Computed values

crystal & system & method & remark & log10 of the equilibrium fractional coverage by the intact molecule, ignoring reactions (250 °C) \\
\hline
bare Ru(0001) & bis(cyclopentadienyl)ruthenium adsorbed on a full inhibitor layer of acetylacetone (enol) (bound by Hacac → C5H7O2* + ½ H2; 2.5 per nm²), less one molecule per cell,, 1.57 nm² cell, gas at 10 Pa & transition-state theory on r²SCAN+rVV10 & not checked against measurements; with estimated vibrations & -4.8 \\